Calculated properties

Ru (0001), bare, reaction [C4H9S]* + AlMe2(OiPr) → Me* + [C4H9S]AlMe(OiPr) (AlMe2(OiPr) = isopropoxodimethylaluminium) at a full inhibitor layer of butanethiol (bound by BuSH → C4H9S* + ½ H2; 5.7 per nm²), 1.57 nm² supercell, gas pressure 10 Pa by transition-state theory on optB88-vdW//r2SCAN+rVV10 (remark: not checked against measurements; from a constrained structure, not a true saddle; with estimated vibrations) → log10(net TOF / s⁻¹) at 150 °C, without competing reactions -24.2, log10(net TOF / s⁻¹) at 250 °C, without competing reactions -20.1, log10(net TOF / s⁻¹) at 350 °C, without competing reactions -17.2
beta-Si3N4 (space group P63/m), Re on Si's site, net spin 1 μB at charge -2 and 0 μB at charge -3 by HISS (remark: one charge is never the lowest (negative U); such values missed their lab check) → vertical emission energy for radiative capture of an electron by the defect in charge state -2 1.47 eV, vertical defect-to-conduction-band transition energy, initial charge -3 3.35 eV, Eem^vert (h⁺ capture, initial q = -3) 3.28 eV, E_opt (vertical), hole photoionization to the valence band from charge -2 5.15 eV